Calculated properties

crystal & symmetry & case & functional & result \\
\hline
Mg4S2SeTe & P-4m2 & - & PBEsol & heat of formation -1.19 eV per atom \\
CdBiO$_2$F & P2$_1$/m & - & DD-r2SCANH & calculated lowest direct band-gap energy E$_{dir}$ 4.734 eV \\
Ba2TiSnO6 & P4/mmm & +0.75% uniaxial strain along [001] & rigid-ion Morse (force field) & E(ε) − E(0) 0.418 meV atom⁻¹; uniaxial stress σ (positive in tension) 1.314 GPa \\
HSbTe2 & C2/m & - & ωB97X & calculated bandgap 4.77 eV \\